With vdW-DF-cx, we obtain for monoclinic Nb2WCN2 [Cm] (remark: doubtful: it includes the strain energy of another functional's geometry) a relative energy E_rel (reference: Amm2 ordering) of 6.293 meV atom⁻¹.